SnGePb₆ (P4̄2m, No. 111), at p = 6 GPa by GGA-PBEsol -> density of states within about 0.2 eV of the Fermi energy 0.182 states/eV per atom
carborundum (P6̄m2, No. 187) by GGA-PBE -> density of states within about 0.2 eV of the Fermi energy 0.291 states/eV per atom, Fermi-surface average of vF 10.75 10⁵ m/s, energy relative to zinc blende 1307 meV atom⁻¹
FeNi2 (I4/mmm), +2.4% biaxial strain in the (001) plane by r²SCAN -> density of states within about 0.2 eV of the Fermi energy 0.664 states/eV per atom, Fermi-surface average of vF 4.492 10⁵ m/s, spin polarisation in the vicinity of the Fermi level -57.45 %, largest local magnetic moment (spin contribution) 3.007 Bohr magnetons, total energy per atom referenced to zero strain 10.03 meV atom⁻¹, average of the two in-plane principal stresses (tension taken as positive) 5.599 GPa
PtSi (F-43m) by r²SCAN -> density of states within about 0.2 eV of the Fermi energy 0.389 states/eV per atom, Fermi-surface average of vF 9.949 10⁵ m/s, energy difference ΔE with respect to the Pnma phase 265.3 meV atom⁻¹
TiBiAl₂O₆ (R3, No. 146) by GGA-PBE -> density of states within about 0.2 eV of the Fermi energy 0.510 states/eV per atom, spin polarisation in the vicinity of the Fermi level 99.93 %, largest local magnetic moment (spin contribution) 0.683 Bohr magnetons
Ag₂CuSn (Pmm2, No. 25), (001) biaxial strain, ε∥ = +1.6%, ε⊥ = 0 by GGA-PBEsol -> density of states within about 0.2 eV of the Fermi energy 0.271 states/eV per atom, average of the two in-plane principal stresses (tension taken as positive) 3.368 GPa
TiMoSi4 (Amm2) by RPBE -> density of states within about 0.2 eV of the Fermi energy 0.586 states/eV per atom
delta-tantalum mononitride (Fm3̄m, No. 225) by GGA-PBEsol (remark: doubtful) -> density of states within about 0.2 eV of the Fermi energy 0.383 states/eV per atom
Ga₃N₂As (P3m1, No. 156), (0001) biaxial strain, ε∥ = +1%, ε⊥ = 0 by MS2 -> density of states within about 0.2 eV of the Fermi energy 0.098 states/eV per atom
CaIn (Pm-3m), +2% uniaxial strain along [111], other dimensions held by GGA-PBE -> density of states within about 0.2 eV of the Fermi energy 0.507 states/eV per atom, Fermi-surface average of vF 8.707 10⁵ m/s, total energy per atom referenced to zero strain 2.487 meV atom⁻¹, uniaxial normal stress (compression negative) 1.420 GPa
TiVCSi (R3m, No. 160), lattice parameters set to ZrVCSi values by r2SCAN+D3(BJ) -> density of states within about 0.2 eV of the Fermi energy 0.890 states/eV per atom, Fermi-surface average of vF 2.693 10⁵ m/s
ZrTaSiGe (Pmmm), at 4 GPa by GGA-PBE -> density of states within about 0.2 eV of the Fermi energy 0.460 states/eV per atom